Simulation summary

Formula & Symmetry & Functional & Remark & Calculated gap between filled and empty bands at the mesh's k-points, which can be wider than the band gap (0 if under 0.1 eV) [eV] \\
\hline
Li5Cr4FeO10 & R-3m & r2SCAN meta-GGA & - & 0.21 \\
Cr1 Li8 O6 & P63cm, no. 185 & r2SCAN meta-GGA & - & 1.88 \\
In1 Ni5 Sr1 & Pnma, no. 62 & DFT (PBE) & - & 0.00 \\
Ge4 Ho1 Si2 V6 & P6/mmm, no. 191 & DFT (PBE) & 4f levels left out & 0.00 \\
Ag3 O4 V1 & C2/c, no. 15 & PBE+U & - & 1.02 \\
melilite-type Ba2CoGe2O7 & - & PBE+U & - & 2.46 \\
Er2 Fe2 Ge1 S7 & P-421m, no. 113 & DFT (PBE) & 4f levels left out & 0.00 \\
Li4 Mn3 Ni1 O8 & C2/m, no. 12 & r2SCAN meta-GGA & - & 0.19 \\